compound  case  method  remark  result
one N atom replacing one O atom in amorphous In-Ga-Zn oxide (In:Ga:Zn atomic ratio 3:1:1)  former O site (4 × In, originally 2.12, 2.24, 2.34, 2.37 Å), E_F at CB edge, vs. 1/2 N₂ and 1/2 O₂  DFT-r2SCAN  a learned potential made the glass; not checked against measurements, and a related check on crystals missed; one site in one model  formation energy of the defect in the -1 charge state 4.36 eV
adsorbed SiHF on the Ni-terminated (100) surface of δ-Ni₂Si (axis convention b < a < c)  -  rev-vdW-DF2  this method missed its lab check  E_f [HF(g)/SiH₄(g)/H₂(g) reference] -2.41 eV
interstitial O₂ molecule in 3:1:2 amorphous In-Ga-Zn oxide (ratio In:Ga:Zn)  at a site beside a void where it rests at charge 0 as a triplet O2 molecule, with O bonded to In at 2.64 Å, and O bonded to In at 2.53 Å, In at 2.59 Å, Fermi level at the conduction band minimum, against O2 gas  DFT-HSE06  a learned potential made the glass; not checked against measurements, and a related check on crystals missed; without dispersion; one site in one model  formation energy of the defect in the 0 charge state 2.11 eV; formation energy of the defect in the -1 charge state 1.03 eV; formation energy of the defect in the -2 charge state 0.09 eV
Mo(CO)_ads on molybdenum (110)  -  optB88-vdW//rev-vdW-DF2  the same calculation in rev-vdW-DF2 missed its lab check  E_form using solid Mo and CH₄, H₂O and H₂ gases as references 1.59 eV
Si(CH3)3 adsorbed on Al-terminated θ-CuAl2(001)  -  r²SCAN+rVV10//rev-vdW-DF2  the same calculation in rev-vdW-DF2 missed its lab check  E_f [CH₄(g)/SiH₄(g)/H₂(g) reference] 0.40 eV
interstitial H near the interface of amorphous HfO2 on amorphous Al2O3  0.3 Å into the amorphous Al2O3 from interface 2, bonded to 1 O at charge +1, bonded to 2 Hf at charge -1, Fermi level at the VBM of amorphous HfO2, against H2 molecules  DFT-r2SCAN  one site in one model; not checked against measurements  formation energy, charge state 0 2.31 eV
cyclo-C(CHCH)CH(O)CHCHCHCH_ads at the Ru(101̄5) surface  -  RPBE//rev-vdW-DF2  the same calculation in rev-vdW-DF2 missed its lab check  E_f [CH₄(g)/H₂O(g)/H₂(g) reference] 9.93 eV
CH₂CHCHCH(ads) on Si-terminated TiSi₂(111), C54 phase  -  r²SCAN+rVV10//rev-vdW-DF2  the same calculation in rev-vdW-DF2 missed its lab check; the surface itself rearranges  ΔE_f [CH₄(g)/H₂(g) reference] 4.36 eV
V_O defect in the interface region of a-Al₂O₃ on a-InGa₃Zn₂O₈  at a depth of 5.0 Å in amorphous InGa₃Zn₂O₈ from interface 1, with 2 Ga and 2 Zn nearest neighbors, E_F = E_VBM of a-InGa₃Zn₂O₈, relative to molecular O₂  HISS  one site in one model; includes a wider rearrangement of the stack; not converged with the cell's size; a lower structure may be missing; not checked against measurements  formation energy, charge state +2 -2.72 eV
CF_ads on rhodium (211)  -  RPBE//rev-vdW-DF2  the same calculation in rev-vdW-DF2 missed its lab check  E_f [CH₄(g)/HF(g)/H₂(g) reference] 1.61 eV
AlI2 adsorbed on Al-terminated Al3Ta(110)  -  r²SCAN+rVV10//rev-vdW-DF2  the same calculation in rev-vdW-DF2 missed its lab check  formation energy (reference species: Al(s), HI(g), H₂(g)) -3.49 eV
chlorine substituting for oxygen in amorphous indium gallium oxide with In:Ga = 3:1  relative to half a molecule each of Cl₂ and O₂, electron chemical potential at the CBM, O site with original nearest neighbours Ga at 1.81, 1.99 Å and In at 2.10 Å  HSE06 (relaxed in HSE06)  a learned potential made the glass; not checked against measurements; one site in one model; the ion has left its site, so it's more like an interstitial near a neutral vacancy  formation energy of the defect in the -1 charge state 3.16 eV
F interstitial in amorphous In-Zn-O (In:Zn = 1:3)  fluoride site at q = -1, bond lengths F–Zn 2.05 and 2.05 Å, F–In 2.19 Å, E_F at the CBM, relative to ½F₂  DFT-HSE06  a learned potential made the glass; not checked against measurements; one site in one model  formation energy of the defect in the -1 charge state -2.54 eV
CH3O adsorbed on Ru/Si-terminated CsCl-type RuSi(110)  -  r²SCAN+rVV10//rev-vdW-DF2  the same calculation in rev-vdW-DF2 missed its lab check  E_f [CH₄(g)/H₂O(g)/H₂(g) reference] 0.73 eV
one N atom replacing one O atom in amorphous In-Ga-Zn oxide (In:Ga:Zn atomic ratio 1:4:1)  O site with O–Ga bonds of 1.83, 1.87 and 1.97 Å before defect formation, ε_F at the CBM, μ = ½E(N₂) and ½E(O₂)  HISS  a learned potential made the glass; not checked against measurements, and a related check on crystals missed; a single hole may be bound too weakly; one site in one model  formation energy of the defect in the 0 charge state 5.10 eV
CCHO adsorbed on Ir(211)  -  optB88-vdW//rev-vdW-DF2  the same calculation in rev-vdW-DF2 missed its lab check  E_f [CH₄(g)/H₂O(g)/H₂(g) reference] 2.14 eV